crystal, system, method, remark, closest bonding distance of adsorbate N to surface Y [Å], largest change in silicon-nitrogen bond length on adsorption [Å], largest change in carbon-nitrogen bond length on adsorption [Å]
"SiMe3(NMe2) adsorbed on fluorinated bixbyite Y2O3(111), with 9.3 F per nm²", 0.52 intact molecules per nm², r2SCAN+rVV10, one of several forms of this termination, 2.71, 0.066, 0.033